DFT results

alpha-Al2O3 in R-3c, Ca on Al's site next to Si on Al's site, charge +2, spin 1, about C1 symmetry, nucleus: O with 3 Al at 1.86 to 1.94 Å, 1 O at 2.13 Å and 1 Ca at 2.14 Å, 5.82 Å from the atom with the most spin / DD-PBE0 on HSE06 geometries / Fermi contact hyperfine coupling a_iso of ¹⁷O: -36.9 MHz / axial component of the ¹⁷O hyperfine tensor, (A∥ − A_iso)/2: -36.6 MHz / eQV_zz/h at the ¹⁷O nucleus: -6.93 MHz / Voronoi spin population of the atom: 0.435 electrons
Si(100)-(2×1) with Br-saturated dimers (1 Br on each dimer Si), one impact of a neutral 25 eV Xe atom, perpendicular incidence, target point 0.1 Å from the highest Si, line 0.77 Å from Br lying 2.1 Å above the top and 0.10 Å from Si lying at the top, substrate at 0 K / PBEsol on r2SCAN geometries (remark: not checked against measurements; one trajectory, not a mean) / reaction energy for initial slab + free projectile → relaxed slab + outgoing species at rest: 4.89 eV